First-principles data

crystal  symmetry  system  theory  result  measured
indium gallium arsenide (In$_2$GaAs$_3$)  P3m1  neutral vacant In site (site 2 of 2), 24-atom supercell  PBE  average outward movement of the atoms coordinating the defect site -0.321 angstrom; maximum host-atom displacement Δr$_{max}$ 0.326 angstrom  -
palladium  -  (111) film, ca. 11 Å thick  LDA  work function 5.6 eV  -
hafnium tantalum niobium carbide (HfTa$_2$Nb$_2$C$_5$)  Imm2  (010)-oriented surface, d$_{slab}$ = 4.5 Å  PBEsol  work function 3.3 eV  -
rutile hafnia  -  (001)-oriented surface, d$_{slab}$ = 4.8 Å  PBEsol  E$_{vac}$ − E$_{CBM}$ 2.2 eV  HfO2 (phase not stated): electron affinity 2.5 eV